First-principles data

crystal; space group; case; method; isotropic ¹¹B hyperfine coupling a [MHz]; axial ¹¹B hyperfine coupling b (A∥ = a + 2b) [MHz]; quadrupole coupling eQVzz/h of ¹¹B [MHz]; net spin on the atom (in its Voronoi cell) [electrons]
BN; F-43m; C on N's site, charge 0, spin 1/2, about C3v symmetry, nucleus: B with 1 C at 1.56 Å and 3 N at 1.56 to 1.59 Å, 1.56 Å from the atom with the most spin, mean of 3 alike; PBEsol on HSE06 geometries; -5.41; 1.97; -1.46; 0.009